DFT results

| Formula | Symmetry | System | Theory | Remark | Highest stable defect charge state [e] | Lower end of the stable charge-state range [e] |
|---|---|---|---|---|---|---|
| zinc-blende GeSi | F-43m | Er on Si's site | HSE | not checked against measurements | 1 | -1 |